DFT results

r²SCAN run on amorphous indium gallium oxide with an atomic In:Ga ratio of 2:1, In atom (bonded to 6 O; 3.98 Å from the defect) at an O vacancy with one H 4.4 Å away (charge +1; as H on metal; the missing O was bonded to 1 In and 2 Ga; the metals nearest to the vacant site are Ga at 2.1 Å, Ga at 2.5 Å, In at 2.7 Å, In at 3.1 Å and Ga at 3.2 Å) (remark: such values missed their lab check, which had only other elements; a learned potential made the glass) finished: ¹¹⁵In NMR quadrupolar coupling parameter C_Q = 124 MHz, electric field gradient asymmetry parameter = 0.54
HSE06 on r2SCAN geometries run on amorphous In-Zn oxide (In:Zn = 1:2), In atom (bonded to 5 O; to 6 O without the defect; 3.26 Å from the defect) at interstitial H (charge +1; as a hydroxyl; nearest metals Zn at 2.3 Å, In at 2.7 Å, Zn at 2.8 Å, In at 2.9 Å and Zn at 3.0 Å) (remark: such values missed their lab check, which had only other elements; a learned potential made the glass; includes a lasting rearrangement of the glass) finished: ¹¹⁵In NMR quadrupolar coupling parameter C_Q = 188 MHz
HSE06 on r2SCAN geometries run on non-crystalline In–Ga–Zn oxide with [In]:[Ga]:[Zn] = 3:1:1, In atom (bonded to 5 O; 3.46 Å from the defect) at interstitial H (charge -1; as H on metal; nearest metals In at 1.8 Å, In at 1.9 Å, In at 3.1 Å, In at 3.3 Å and Ga at 3.4 Å) (remark: such values missed their lab check, which had only other elements; a learned potential made the glass; usually not the lowest form at this charge) finished: ¹¹⁵In NMR quadrupolar coupling parameter C_Q = 120 MHz
HSE06 on r2SCAN geometries run on non-crystalline In–Ga–Zn oxide with [In]:[Ga]:[Zn] = 2:3:1, In atom (bonded to 4 O and 1 H; to 4 O without the defect; 1.87 Å from the defect) at an O vacancy holding two H (charge +2; as one H on metal and a hydroxyl; the missing O was bonded to 2 In and 1 Ga; nearest metals Ga at 1.8 Å, In at 2.1 Å, In at 2.5 Å, Ga at 2.9 Å and Zn at 3.1 Å) (remark: such values missed their lab check, which had only other elements; a learned potential made the glass) finished: ¹¹⁵In NMR quadrupolar coupling parameter C_Q = -418 MHz
HSE06 on r2SCAN geometries run on amorphous indium zinc oxide with an atomic In:Zn ratio of 2:1, In atom (bonded to 6 O; 2.85 Å from the defect) at interstitial H (charge +1; as a hydroxyl; nearest metals Zn at 2.4 Å, In at 2.6 Å, Zn at 2.8 Å, In at 2.9 Å and In at 2.9 Å) (remark: such values missed their lab check, which had only other elements; a learned potential made the glass) finished: ¹¹⁵In NMR quadrupolar coupling parameter C_Q = -291 MHz
r²SCAN run on a-InGaZnO4, In atom (neighbours O at 2.12, 2.12, 2.14 and 2.16 Å; H at 1.80 Å; nearest metal Zn at 2.98 Å; 1.8 Å from the defect) at interstitial H (charge -1; as H on metal; nearest metals In at 1.8 Å, In at 2.2 Å, Zn at 2.4 Å, Ga at 3.1 Å and Ga at 3.3 Å) (remark: such values missed their lab check, which had only other elements; a learned potential made the glass; usually not the lowest form at this charge; includes a lasting rearrangement of the glass) finished: ¹¹⁵In NMR quadrupolar coupling parameter C_Q = 330 MHz, electric field gradient asymmetry parameter = 0.53
LAK on r2SCAN geometries run on amorphous In-Ga-Zn oxide (In:Ga:Zn = 4:1:1), In atom (bonded to 7 O; 3.80 Å from the defect) at interstitial H (charge -1; as H on metal; nearest metals Zn at 1.8 Å, In at 1.8 Å, Zn at 3.2 Å, Ga at 3.4 Å and Ga at 3.7 Å) (remark: such values missed their lab check, which had only other elements; a learned potential made the glass; usually not the lowest form at this charge; includes a lasting rearrangement of the glass) finished: ¹¹⁵In NMR quadrupolar coupling parameter C_Q = -243 MHz
r²SCAN run on non-crystalline In–Ga–Zn oxide with [In]:[Ga]:[Zn] = 2:1:3, In atom (bonded to 5 O; to 6 O without the defect; 2.62 Å from the defect) at an O vacancy (charge +2; the missing O was bonded to 1 In, 1 Ga and 2 Zn; nearest metals Zn at 2.2 Å, Ga at 2.3 Å, Zn at 2.4 Å, In at 2.6 Å and Zn at 3.4 Å) (remark: such values missed their lab check, which had only other elements; a learned potential made the glass) finished: ¹¹⁵In NMR quadrupolar coupling parameter C_Q = 193 MHz, electric field gradient asymmetry parameter = 0.45
LAK on r2SCAN geometries run on amorphous indium zinc oxide with an atomic In:Zn ratio of 1:3, In atom (bonded to 5 O; 2.99 Å from the defect) at an O vacancy with one H 3.4 Å away (charge -1; as H on metal; the missing O was bonded to 3 In and 1 Zn; the metals nearest to the vacant site are In at 1.7 Å, Zn at 2.0 Å, Zn at 2.2 Å, Zn at 2.7 Å and Zn at 3.0 Å) (remark: such values missed their lab check, which had only other elements; a learned potential made the glass; it may ionize in a larger cell; metals trap two of the electrons, and in HSE06 such forms are almost never as stable as charge +1) finished: ¹¹⁵In NMR quadrupolar coupling parameter C_Q = 173 MHz
HSE06 on r2SCAN geometries run on amorphous In-Zn oxide (In:Zn = 1:5), In atom (bonded to 5 O; 3.20 Å from the defect) at an O vacancy with one H 2.6 Å away (charge +1; as H on metal; the missing O was bonded to 1 In and 3 Zn; the metals nearest to the vacant site are Zn at 2.4 Å, Zn at 2.6 Å, Zn at 2.7 Å, In at 2.9 Å and Zn at 3.1 Å) (remark: such values missed their lab check, which had only other elements; a learned potential made the glass; includes a lasting rearrangement of the glass) finished: ¹¹⁵In NMR quadrupolar coupling parameter C_Q = -208 MHz
LAK on r2SCAN geometries run on amorphous In-Ga oxide (In:Ga = 1:1), In atom (bonded to 5 O; 3.79 Å from the defect) at an O vacancy holding one H (charge +1; as H on metal; the missing O was bonded to 1 In and 2 Ga; nearest metals Ga at 1.9 Å, Ga at 1.9 Å, In at 2.4 Å, In at 3.4 Å and Ga at 3.5 Å) (remark: such values missed their lab check, which had only other elements; a learned potential made the glass) finished: ¹¹⁵In NMR quadrupolar coupling parameter C_Q = 101 MHz
r²SCAN run on amorphous indium zinc oxide with an atomic In:Zn ratio of 5:1, In atom (bonded to 5 O; to 6 O without the defect; 3.47 Å from the defect) at an O vacancy (charge +2; the missing O was bonded to 4 In; nearest metals In at 2.3 Å, In at 2.7 Å, In at 2.7 Å, In at 2.9 Å and In at 3.5 Å) (remark: such values missed their lab check, which had only other elements; a learned potential made the glass; includes a lasting rearrangement of the glass; the sign means little, as η is near 1) finished: ¹¹⁵In NMR quadrupolar coupling parameter C_Q = 260 MHz, electric field gradient asymmetry parameter = 0.96
HSE06 on r2SCAN geometries run on non-crystalline In–Ga–Zn oxide with [In]:[Ga]:[Zn] = 10:1:1, In atom (neighbours O at 2.05, 2.07, 2.08 and 2.13 Å; nearest metal In at 3.19 Å; 2.28 Å from the defect) at an O vacancy (charge +2; the missing O was bonded to 4 In; nearest metals In at 2.3 Å, In at 2.5 Å, In at 2.5 Å, In at 3.1 Å and In at 3.6 Å) (remark: such values missed their lab check, which had only other elements; a learned potential made the glass; the sign means little, as η is near 1) finished: ¹¹⁵In NMR quadrupolar coupling parameter C_Q = 316 MHz, electric field gradient asymmetry parameter = 0.99
HSE06 on r2SCAN geometries run on non-crystalline In–Ga–Zn oxide with [In]:[Ga]:[Zn] = 3:1:2, In atom (bonded to 6 O; 2.81 Å from the defect) at interstitial H (charge -1; as a hydroxyl; nearest metals Ga at 2.3 Å, Zn at 2.5 Å, In at 2.6 Å, In at 2.8 Å and Zn at 2.8 Å) (remark: such values missed their lab check, which had only other elements; a learned potential made the glass; it may ionize in a larger cell; metals trap two of the electrons, and in HSE06 such forms are almost never as stable as charge +1; the sign means little, as η is near 1) finished: ¹¹⁵In NMR quadrupolar coupling parameter C_Q = -382 MHz
r²SCAN run on amorphous In2O3, In atom (bonded to 4 O and 1 H; to 5 O without the defect; 2.39 Å from the defect) at an O vacancy holding two H (charge +2; as one H on metal and a hydroxyl; the missing O was bonded to 4 In; nearest metals In at 2.0 Å, In at 2.3 Å, In at 2.4 Å, In at 2.9 Å and In at 4.0 Å) (remark: such values missed their lab check, which had only other elements; a learned potential made the glass) finished: ¹¹⁵In NMR quadrupolar coupling parameter C_Q = -177 MHz, electric field gradient asymmetry parameter = 0.32
LAK on r2SCAN geometries run on amorphous In-Ga-Zn oxide (In:Ga:Zn = 1:1:2), In atom (bonded to 5 O; to 6 O without the defect; 3.34 Å from the defect) at an O vacancy holding two H (charge 0; as two H on metals; the missing O was bonded to 1 In, 1 Ga and 2 Zn; nearest metals In at 2.1 Å, Zn at 2.1 Å, Zn at 2.1 Å, Ga at 2.5 Å and Zn at 3.4 Å) (remark: such values missed their lab check, which had only other elements; a learned potential made the glass) finished: ¹¹⁵In NMR quadrupolar coupling parameter C_Q = -300 MHz
r²SCAN run on amorphous indium gallium oxide with an atomic In:Ga ratio of 3:1, In atom (bonded to 5 O; 3.80 Å from the defect) at an O vacancy holding two H (charge 0; as two H on metals; the missing O was bonded to 4 In; nearest metals In at 2.2 Å, In at 2.2 Å, In at 2.2 Å, In at 2.4 Å and In at 3.7 Å) (remark: such values missed their lab check, which had only other elements; a learned potential made the glass) finished: ¹¹⁵In NMR quadrupolar coupling parameter C_Q = 279 MHz, electric field gradient asymmetry parameter = 0.52
LAK on r2SCAN geometries run on amorphous indium gallium oxide with an atomic In:Ga ratio of 1:2, In atom (with a share of the trapped electrons; neighbours O at 2.16, 2.23, 2.31, 2.31 and 2.51 Å; nearest metal Ga at 2.61 Å; 3.75 Å from the defect) at interstitial H (charge -1; as a hydroxyl; nearest metals Ga at 2.3 Å, In at 2.5 Å, In at 2.5 Å, In at 2.8 Å and Ga at 3.1 Å) (remark: such values missed their lab check, which had only other elements; a learned potential made the glass; metals trap two of the electrons, and in HSE06 such forms are almost never as stable as charge +1; includes a lasting rearrangement of the glass) finished: ¹¹⁵In NMR quadrupolar coupling parameter C_Q = -270 MHz, electric field gradient asymmetry parameter = 0.79
r²SCAN run on amorphous In-Zn oxide (In:Zn = 1:1), In atom (bonded to 5 O at 2.02 to 2.23 Å), defect-free, quenched sample 6 (remark: such values missed their lab check, which had only other elements; a learned potential made the glass) finished: ¹¹⁵In NMR quadrupolar coupling parameter C_Q = -326 MHz, electric field gradient asymmetry parameter = 0.46
HSE06 on r2SCAN geometries run on non-crystalline In–Ga–Zn oxide with [In]:[Ga]:[Zn] = 5:1:6, In atom (bonded to 6 O; 3.03 Å from the defect) at an O vacancy with one H 2.7 Å away (charge -1; as H on metal; the missing O was bonded to 1 In, 1 Ga and 1 Zn; the metals nearest to the vacant site are Ga at 1.6 Å, Zn at 1.7 Å, In at 2.3 Å, Zn at 3.2 Å and Zn at 3.7 Å) (remark: such values missed their lab check, which had only other elements; a learned potential made the glass; it may ionize in a larger cell; metals trap two of the electrons, and in HSE06 such forms are almost never as stable as charge +1; the sign means little, as η is near 1) finished: ¹¹⁵In NMR quadrupolar coupling parameter C_Q = -153 MHz
LAK on r2SCAN geometries run on amorphous In-Ga-Zn oxide (In:Ga:Zn = 3:2:1), In atom (with a share of the trapped electrons; neighbours O at 2.21, 2.26, 2.34 and 2.54 Å; nearest metal Ga at 3.19 Å; 1.75 Å from the defect) at an O vacancy (charge 0; the missing O was bonded to 1 In, 1 Ga and 1 Zn; nearest metals In at 1.8 Å, Ga at 2.5 Å, Zn at 2.6 Å, Zn at 2.7 Å and In at 3.3 Å) (remark: such values missed their lab check, which had only other elements; a learned potential made the glass; it may ionize in a larger cell) finished: ¹¹⁵In NMR quadrupolar coupling parameter C_Q = -242 MHz, electric field gradient asymmetry parameter = 0.44